First-principles data

Q: What does DFT-r2SCAN give for a Zn atom (neighbours O at 1.94, 1.98 and 2.08 Å; nearest metal In at 2.83 Å; 5.28 Å from the defect) with the most spin in its sphere at an O vacancy holding one H (charge 0; as H on metal; the missing O was bonded to 1 In and 3 Zn; nearest metals Zn at 1.7 Å, Zn at 1.9 Å, Zn at 2.6 Å, In at 2.7 Å and Ga at 3.2 Å) in InGaZnO₄ (amorphous) (remark: a learned potential made the glass; this form is never the stable one in HSE06)?
A: The site-projected s spin magnetisation (PAW sphere) is 0.085 electrons, the p component of the local spin magnetization in the PAW sphere is 0.065 electrons and the d-projected spin population within the atomic PAW sphere is 0.003 electrons.